Calculated properties

RPBE at r2SCAN's lattice predicts that B_{Ga}–Mg_{Ga} in zinc-blende GaAs (charge -1, Cs symmetry) has a mean distance from B to 4 As neighbours (for the defect's B, 64-site cell, one k-point) of 2.152 Å and a mean distance from Mg to 4 As neighbours (for the defect's Mg, 64-site cell, one k-point) of 2.533 Å.